Calculated properties

With MACE-MPA-0 (machine-learned potential), we obtain for InCrO3 (R3c) an average volume per atom of 12 Å³ per atom.
With PET-OMat-S (machine-learned potential), we obtain for ordered PbS0.5Te0.5 (R-3m) an average volume per atom of 31 Å³ per atom.
Calculations on TiMoSeTe3 (P3m1) with rev-vdW-DF2 yield an average volume per atom of 25 Å³ per atom.
Calculations on Al5Sb3As2 (I-4m2) with revPBE yield an average volume per atom of 28 Å³ per atom.